Computed values

We ran r2SCAN+rVV10 on CsTmZnTe3 (space group Cmcm) (at 300 K) and found that its median speed (heat carriers along the best direction) is 1.2 km/s and its median lifetime (heat carriers along the best direction) is 13 ps.

When mobile electrons in BaAg2SnSe2S2 (space group C2, #5) is calculated with r2SCAN with spin–orbit coupling (remark: The undoped crystal's own electrons and holes change the coefficient by 10 μV/K or more up to 10¹⁸ per cm³ at 900 K, and the second set's often at heavier doping and lower temperature too. Those values hang on the gap, and on giving electrons and holes the same relaxation time. r2SCAN usually makes a gap too narrow. HSE06 gives these bands a gap of 1.10 eV), the Seebeck coefficient at 300 K (doping 1e+18 per cm³) is -341 μV/K, the Seebeck coefficient at 300 K (doping 1e+19 per cm³) is -158 μV/K and the Seebeck coefficient at 300 K (doping 1e+20 per cm³) is -45 μV/K.